Computed values

CaYIr2Ga [Imm2, #44]; WC; density of states within about 0.2 eV of the Fermi level: 0.543 states/eV per atom
AlB6As7 [R3, #146]; HSE06; volume: 14.7 Å³ per atom
Cu4Cd2SnSiS2Se6 [Cm, #8]; r²SCAN0; calculated smallest direct gap: 2.116 eV
Cu2CrI6 [R3, #146]; r²SCAN+rVV10; energy of formation: -0.58 eV per atom
YPt2Si [P6_3/mmc, #194]; r2SCAN; volume: 18.1 Å³ per atom
InMnGaBr6 [P312, #149]; MS2; energy of formation: -0.85 eV per atom
ZnBi2O6 [Pnnm, #58]; r2SCAN; calculated band gap: 0.36 eV [lab value: ZnBi2O6 (P42/mnm): band gap = 1.8 eV (approximate, n-type conductor)]
Zr2MgN [Cmcm, #63]; PBEsol; energy of formation: -0.98 eV per atom